First-principles data

| formula | case | method | remark | substitutional energy [eV] |
|---|---|---|---|---|
| rutile cobalt fluoride | Al replacing Co, doped at 1 in 8, biaxially strained by -1.6% in the (001) plane | r2SCAN meta-GGA | doubtful: it includes the strain energy of another functional's geometry | -3.99 |